{"formula": "triclinic Ge6SiC", "sg": "P1", "case": "neutral Vac_Ge (site 1 of 6), 32-atom cell, from the pure elements", "xc": "PBEsol", "defect formation energy [eV]": 1.68}
{"formula": "trigonal HfTa5N6", "sg": "P-3m1", "case": "neutral Vac_Hf, 48-atom cell, from the pure elements", "xc": "PBEsol", "defect formation energy [eV]": 2.65}
{"formula": "trigonal CdHg2Zn3S6", "sg": "P3m1", "case": "neutral Vac_S (next to 1 Hg and 3 Zn), 48-atom cell, from the pure elements", "xc": "PBEsol", "defect formation energy [eV]": 2.23}
{"formula": "Zr2TiPdTe8", "case": "neutral Ti_Zr (site 2 of 2) in a sheet, 36-atom cell, from the pure elements", "xc": "HSE06", "remark": "doubtful: it includes the strain energy of another functional's geometry", "defect formation energy [eV]": 0.80}
{"formula": "Ca2AgN", "sg": "Cmcm", "case": "neutral Ag interstitial, 32-atom cell, from the pure elements", "xc": "PET-MAD-S 1.6 (machine-learned potential)", "defect formation energy [eV]": 0.29}
{"formula": "trigonal CaPt6B2", "sg": "P-31m", "case": "neutral C_i, 27-atom cell, from the pure elements", "xc": "PBEsol", "defect formation energy [eV]": 2.12}
{"formula": "trigonal ZrSn2O6", "sg": "P-31m", "case": "neutral Vac_Sn, 27-atom cell, from the pure elements", "xc": "PBEsol", "defect formation energy [eV]": 11.02}
{"formula": "tetragonal GeSi3", "sg": "P-4m2", "case": "neutral Vac_Ge (site 1 of 2), 48-atom cell, Si-rich", "xc": "r2SCAN", "remark": "doubtful: a label or description may not fit the structure that was computed", "defect formation energy [eV]": 3.16}
{"formula": "rhombohedral Ag7Cu2", "sg": "R-3", "case": "neutral Vac_Ag (next to 6 Ag and 6 Cu), 36-atom cell, Cu-rich", "xc": "r2SCAN", "defect formation energy [eV]": 0.98}
{"formula": "tetragonal HfPd14Ag", "sg": "P4/mmm", "case": "neutral Vac_Pd (site 2 of 5), 32-atom cell, from the pure elements", "xc": "mBEEF", "remark": "doubtful: it includes the strain energy of another functional's geometry", "defect formation energy [eV]": 0.96}
{"formula": "CaAu2GaGe", "sg": "P4/nmm", "case": "neutral Au-on-Ge antisite, 30-atom cell, from the pure elements", "xc": "r2SCAN+SOC", "remark": "doubtful: it includes the strain energy of another functional's geometry", "defect formation energy [eV]": 0.41}
{"formula": "orthorhombic Pd5Au2Ag", "sg": "Pbam", "case": "neutral Vac_Pd (site 2 of 3), 32-atom cell, from the pure elements", "xc": "r2SCAN", "defect formation energy [eV]": 1.15}
{"formula": "Pd4Sn", "sg": "Fdd2", "case": "neutral Pd vacancy (13-fold site), 30-atom cell, Pd-rich", "xc": "SG4", "remark": "doubtful: it includes the strain energy of another functional's geometry", "defect formation energy [eV]": 1.32}
{"formula": "Sr2MgPd4Si3", "sg": "P-4m2", "case": "neutral Si interstitial, 40-atom cell, from the pure elements", "xc": "r2SCAN+SOC", "remark": "doubtful: it includes the strain energy of another functional's geometry", "defect formation energy [eV]": 1.34}
{"formula": "tetragonal RaCdSbF", "sg": "P4/nmm", "case": "neutral Vac_Cd, 32-atom cell, from the pure elements", "xc": "HSE06", "remark": "doubtful: it includes the strain energy of another functional's geometry", "defect formation energy [eV]": 1.93}
{"formula": "tetragonal MnFe2Pd4Ni5", "sg": "P4mm", "case": "neutral Vac_Ni (next to 4 Fe and 8 Pd), 48-atom cell, from the pure elements", "xc": "PBEsol", "defect formation energy [eV]": 1.48}
{"formula": "SnGe8Si3", "sg": "Pmm2", "case": "neutral Ge vacancy (site 6 of 8), 24-atom cell, from the pure elements", "xc": "HSE06", "remark": "doubtful: it includes the strain energy of another functional's geometry", "defect formation energy [eV]": 2.18}
{"formula": "trigonal PdNi2InSb", "sg": "P3m1", "case": "neutral Vac_In, 30-atom cell, from the pure elements", "xc": "optB86b-vdW", "remark": "doubtful: it includes the strain energy of another functional's geometry", "defect formation energy [eV]": 2.81}
{"formula": "orthorhombic InGa4N5", "sg": "Imm2", "case": "neutral H_i, 30-atom cell, from the pure elements", "xc": "WC", "remark": "doubtful: it includes the strain energy of another functional's geometry", "defect formation energy [eV]": 2.21}
{"formula": "cubic TaRuCoGa", "sg": "F-43m", "case": "neutral Vac_Ru, 32-atom cell, from the pure elements", "xc": "r2SCAN", "defect formation energy [eV]": 1.94}
{"formula": "cubic CeFe4As12", "sg": "Im-3", "case": "neutral N_i, 34-atom cell, from the pure elements", "xc": "PBEsol", "defect formation energy [eV]": 2.22}
{"formula": "CaCo5Zn7", "sg": "C2", "case": "neutral Co vacancy (next to 3 Co and 7 Zn), 26-atom cell, from the pure elements", "xc": "r2SCAN", "defect formation energy [eV]": 1.55}
{"formula": "orthorhombic PbSe3", "sg": "Pnma", "case": "neutral Vac_Se (2-fold site), 32-atom cell, Pb-rich", "xc": "PBEsol", "defect formation energy [eV]": 0.51}
{"formula": "orthorhombic Sc5AlN6", "sg": "Pmmm", "case": "neutral Vac_Al, 48-atom cell, from the pure elements", "xc": "LDA", "remark": "doubtful: it includes the strain energy of another functional's geometry", "defect formation energy [eV]": 7.47}
{"formula": "triclinic Nb10Ga3Sn3", "sg": "P1", "case": "neutral Vac_Nb (next to 1 Ga, 2 Nb and 3 Sn), 32-atom cell, from the pure elements", "xc": "r2SCAN", "defect formation energy [eV]": 1.85}
{"formula": "tetragonal Sr3CaFe4O12", "sg": "P4/mmm", "case": "neutral Vac_Sr (site 2 of 3), 40-atom cell, from the pure elements", "xc": "HSE06", "remark": "doubtful: it includes the strain energy of another functional's geometry", "defect formation energy [eV]": 9.33}
{"formula": "monoclinic Rh3NiB2", "sg": "C2/m", "case": "neutral Vac_B (6-fold site), 36-atom cell, from the pure elements", "xc": "PET-OMat-S (machine-learned potential)", "defect formation energy [eV]": 2.09}
{"formula": "hexagonal La2AuZnSi2", "sg": "P-6m2", "case": "neutral Vac_Si (next to 3 Zn), 24-atom cell, from the pure elements", "xc": "TM", "remark": "doubtful: it includes the strain energy of another functional's geometry", "defect formation energy [eV]": 2.68}
{"formula": "hexagonal MgFe6P4", "sg": "P-6m2", "case": "neutral Vac_Fe (4-fold site), 33-atom cell, from the pure elements", "xc": "PET-OMat-S (machine-learned potential)", "defect formation energy [eV]": 0.99}
{"formula": "rhombohedral thallium(I) oxide", "sg": "R-3m", "case": "neutral Vac_Tl (site 1 of 2), 24-atom cell, O-rich", "xc": "rVV10", "defect formation energy [eV]": 0.58}
{"formula": "Nb2Co3Cu", "sg": "R-3m", "case": "neutral Nb vacancy, 24-atom cell, from the pure elements", "xc": "PBEsol", "remark": "doubtful: the cells may be in different spin or electronic states, so their differences needn't come from the stated change", "defect formation energy [eV]": 2.46}
{"formula": "Ga6AlSb7", "sg": "P1", "case": "neutral Ga-on-Sb antisite (site 2 of 7), 28-atom cell, from the pure elements", "xc": "r2SCAN", "defect formation energy [eV]": 1.51}